At the transition-state theory on RPBE//r2SCAN+rVV10 level, the etch step Cl2(g) → Cl (on a further Si) + Cl (on a further Si), with the surface's Si-Si parted (the first reaction of Cl2 near the Si-Si back bond of (*Si)SiF3; once the site has reacted with 2 F2) on (100) silicon with a 2×1 dimer reconstruction and every dimer atom singly F-terminated (1.18 nm² supercell) (remark: r2SCAN+rVV10 missed its lab check on barriers; a lower path may exist; another bond may react more easily) shows a log10 of the reaction rate per free site in s⁻¹ from the gas phase at 1 Torr and 25 °C of -12.8, a log10 of the reaction rate per free site in s⁻¹ from the gas phase at 1 Torr and 250 °C of -6.2 and a log10 of the reaction rate per free site in s⁻¹ from the gas phase at 1 Torr and 600 °C of -2.6.
According to transition-state theory on HSE06-D3(BJ)//r2SCAN+rVV10 with a ωB97M-V cluster correction, the etch step (*O)3Si(OH) + HF(g) → (*O)2SiF(OH) + *OH (HF breaking the Si-O back bond) on a-SiO₂ with 2.1 OSiMe3/nm² and 2.1 OH/nm² (at the Si atom initially coordinated to four O atoms at 1.60, 1.61, 1.62 and 1.65 Å, breaking the 1.60 Å bond, 1.45 nm² supercell) (remark: r2SCAN+rVV10 missed its lab check on barriers; one patch of a glass that a learned potential made; one site of one small amorphous model) has a log10 of the reaction rate per free site in s⁻¹ from the gas phase at 1 Torr and 25 °C of -16.3, a log10 of the reaction rate per free site in s⁻¹ from the gas phase at 1 Torr and 250 °C of -8.5, a log10 of the reaction rate per free site in s⁻¹ from the gas phase at 1 Torr and 600 °C of -4.3, a log base 10 of the per-second reaction rate constant of the adsorbed species at 25 °C of -12.2, a log base 10 of the per-second reaction rate constant of the adsorbed species at 250 °C of -1.7 and a log base 10 of the per-second reaction rate constant of the adsorbed species at 600 °C of 3.8.
At the transition-state theory on rev-vdW-DF2//r2SCAN+rVV10 level, the reaction AsH3(g) → AsH2* + H* (dissociative adsorption; AsH2 goes to the Si atom and H to the Ge atom) at the two atoms of one dimer (bare Ge and bare Si) on clean Ge(001) 2×1 (surface cell area 2.56 nm²) (remark: r2SCAN+rVV10 missed its lab check on barriers) shows a log10 of the reaction rate per free site in s⁻¹ from the gas at 1 Torr and 300 °C of 2.6, a log10 of the reaction rate per free site in s⁻¹ from the gas at 1 Torr and 400 °C of 2.6, a log10 of the reaction rate per free site in s⁻¹ from the gas at 1 Torr and 500 °C of 2.6, a log10[k(300 °C)/s⁻¹], starting from the adsorbed state of 7.5, a log10[k(400 °C)/s⁻¹], starting from the adsorbed state of 8.2 and a log10[k(500 °C)/s⁻¹], starting from the adsorbed state of 8.8.